Calculated properties

Formula, Theory, Remark, "ΔE_seg (reference: most stable solute site in bulk Ru, negative = segregation favored) [eV]"
manganese diffusion along the (10-12)[1-210] symmetric tilt grain boundary in hexagonal close-packed ruthenium, r²SCAN, this method missed its lab check, -0.38